Simulation summary

compound	case	method	remark	result
Ru(0001) at a terrace loading of 4.0 F/nm²	etch step *RuF4 + *F → RuF5(g) (the Ru is an adatom, and takes F from the terrace), 1.01 nm² surface cell	r²SCAN+rVV10	not checked against measurements; the initial surface has a lower form	ΔEr for forming the adsorbed products, before they desorb 0.35 eV; E_rxn to the adsorbed product (lowest-energy configuration found) 0.27 eV
CH3Br* → CH3* + Br* on Mo(321)	-	RPBE//rev-vdW-DF2	not checked against measurements	energy of reaction with all species adsorbed separately -2.60 eV